Computed values

MACE-MPA-0 (machine-learned potential) run on InCuGa2O4 (P-6m2) finished: formation enthalpy = -1.5 eV per atom